| crystal | symmetry | theory | remark | result |
|---|---|---|---|---|
| trigonal MnAuSn2 | P-3m1 | r2SCAN | - | real part ε_1 of the complex permittivity for 633 nm light -16; Im(ε) at 633 nm 26 |
| monoclinic Au4GaGe | P2/m | r2SCAN | metallic, and in good metals electrons carry most of the heat | Pugh ratio (K/G) 5.60; longitudinal elastic wave velocity (v_l) 2.93 km s⁻¹; shear wave velocity 1.11 km s⁻¹; mean acoustic wave velocity 1.26 km s⁻¹; T_D 143 K; minimal lattice thermal conductivity (k_min) 0.42 W/(m K) |